Pd5InP (P4/mmm), As substituting for P, 1 in 4; DFT-PBEsol; substitution energy: 0.69 eV
C2 Nb1 V1 (P-6m2, #187), N_C defect, 1 out of 18; MACE-MPA-0 (machine-learned potential); substitution energy: -1.24 eV
Ga3 In1 Se4 (P3m1, #156), Fe_Ga defect (site 2 of 3), 1 out of 12; PBE+D3(BJ); substitution energy: 1.80 eV
Hf1 O2 (P42/nmc, #137), Y_Hf defect, 1 out of 8; MACE-MPA-0 (machine-learned potential); substitution energy: 2.03 eV